Within r²SCAN, a Ga atom (with a share of the trapped electrons; neighbours O at 1.84, 1.88 and 1.98 Å; nearest metal In at 2.65 Å; 2.17 Å from the defect) at an O vacancy holding one H (charge -1; as H on metal; the missing O was bonded to 3 In and 1 Ga; nearest metals Ga at 2.0 Å, Ga at 2.2 Å, In at 2.3 Å, In at 2.3 Å and In at 2.9 Å) in amorphous InGaZnO4 (remark: such values missed their lab check; a learned potential made the glass; metals trap two of the electrons, and in HSE06 such forms are almost never as stable as charge +1; includes a lasting rearrangement of the glass) is found to have a ⁷¹Ga QCC (C_Q) of 22.5 MHz and a quadrupolar asymmetry parameter ηQ of 0.36.